First-principles data

1. Al$_{3}$Ni$_{2}$ (P-3m1), unsupported Ø 0.84 nm nanowire with [0001] axial orientation, made, 20 atoms per repeat, as Al12Ni8: RPBE on rescaled r2SCAN geometries (remark: not checked against measurements) per-atom excess energy E$_{exc}$ vs. bulk (0 K) 0.711 eV atom⁻¹, (E − E$_{bulk}$)/A at 0 K (A the nominal surface area) 1.72 J/m2